1. Ti₂HfS₃Se₂Te in #8: r²SCAN+D3(BJ) heat of formation -1.4 eV atom⁻¹
2. Ta₅Mo intermetallic in #164: hybrid DFT (HSE06) heat of formation -0.1 eV atom⁻¹
3. Ba₅Se₄Te in #71: AM05 heat of formation -2.0 eV atom⁻¹
4. KYSe₂ (potassium yttrium selenide) in #160: DFT (PBEsol) heat of formation -1.8 eV atom⁻¹
5. Zn₄SSe₂Te in #8: DFT (PBEsol) heat of formation -0.6 eV atom⁻¹
6. Co₄NiPd₃Si₄ (cobalt nickel palladium silicide) in #121: DFT (r2SCAN) (remark: doubtful) heat of formation -0.2 eV atom⁻¹
7. CoNiAg₄ intermetallic in #123: DFT-LDA (remark: doubtful: it includes the strain energy of another functional's geometry) heat of formation 0.3 eV atom⁻¹
8. In₅P₂As₂Sb in #44: DFT (r2SCAN) heat of formation -0.3 eV atom⁻¹
9. FeB-type hafnium monosilicide: hybrid DFT (HSE06) (remark: doubtful: it includes the strain energy of another functional's geometry) heat of formation -0.9 eV atom⁻¹ [experimental value: formation enthalpy -142 kJ/mol (298 K)]
10. Hg₂CuBSe₂S₂ in #31: PBEsol+D3(BJ) (remark: doubtful: it includes the strain energy of another functional's geometry) heat of formation -0.2 eV atom⁻¹
11. Ni₂LaPC in #63: vdW-DF2 heat of formation -0.4 eV atom⁻¹
12. InZnAsSe in #160: PET-OMat-S (machine-learned potential) heat of formation -0.4 eV atom⁻¹